Calculated properties

rhombohedral YLuSe2F2 (R-3m), Hf_Lu, 1 in 4
functional: PBEsol
remark: doubtful
total magnetic moment per cell: 0.098 Bohr magnetons
maximum local spin moment: 0.037 Bohr magnetons

tetragonal SrTiO3 (I4/mcm), neutral O vacancy (4-fold site), 40-atom cell
functional: r2SCAN
remark: doubtful: the moment doesn't fit the electron count, so bands are partly filled on this k-mesh
total magnetic moment per cell: 1.576 Bohr magnetons
maximum local spin moment: 0.162 Bohr magnetons

monoclinic ordered In0.5Al0.25Ga0.25As0.75Sb0.25 (Pm), neutral v_Sb, 32-atom cell
functional: HSE06
remark: doubtful
total magnetic moment per cell: 0.000 Bohr magnetons
maximum local spin moment: 0.000 Bohr magnetons

hexagonal ordered W0.25Mo0.75Te2 (P-6m2), neutral v_Te (site 1 of 4), 36-atom cell
functional: r2SCAN
total magnetic moment per cell: 2 Bohr magnetons
maximum local spin moment: 0.531 Bohr magnetons

orthorhombic CsGdCdTe3 (Cmcm), Bi_Te (3-fold site), 1 in 18
functional: PBEsol+U
remark: doubtful
total magnetic moment per cell: 42.51 Bohr magnetons
maximum local spin moment: 6.903 Bohr magnetons

InAlPAs (Pm), Ge substituting for As (site 2 of 3), 1 in 6
functional: LDA
remark: doubtful
total magnetic moment per cell: 0.352 Bohr magnetons
maximum local spin moment: 0.104 Bohr magnetons

monoclinic Li7VAs4 (C2/c), Si_As (site 2 of 2), 1 in 8
functional: PBEsol
remark: doubtful
total magnetic moment per cell: 0.413 Bohr magnetons
maximum local spin moment: 0.056 Bohr magnetons

GaSb (P3m1), neutral Ga vacancy, 36-atom cell
functional: PBEsol
remark: doubtful
total magnetic moment per cell: 0.000 Bohr magnetons
maximum local spin moment: 0.000 Bohr magnetons

rhombohedral ordered Mg0.5Zn0.5SiO3 (R3), substitutional vanadium on the Si site (site 1 of 2), 1 in 8
functional: r2SCAN
total magnetic moment per cell: 1 Bohr magnetons
maximum local spin moment: 0.798 Bohr magnetons

C, N_C in a sheet, 1 in 32
functional: PBE+D3(BJ)
remark: doubtful: the moment doesn't fit the electron count, so bands are partly filled on this k-mesh
total magnetic moment per cell: 0.556 Bohr magnetons
maximum local spin moment: 0.076 Bohr magnetons

wurtzite AlP (P63mc), neutral Al-on-P antisite, 36-atom cell
functional: r2SCAN0
total magnetic moment per cell: 2 Bohr magnetons
maximum local spin moment: 0.196 Bohr magnetons

monoclinic SnTi2O6 (C2), neutral H_i, 36-atom cell
functional: PW91+U
total magnetic moment per cell: 0.999 Bohr magnetons
maximum local spin moment: 0.350 Bohr magnetons